Compound & Method & Work of separation [J/m²] & Shortest distance across [Å] & Contact potential [eV] \\
\hline
NdHg(110) [Pm-3m]/Pd$_{2}$Ge(10-10) [P-62m] stack & r²SCAN+rVV10 & 2.63 & 2.70 & -1.48 \\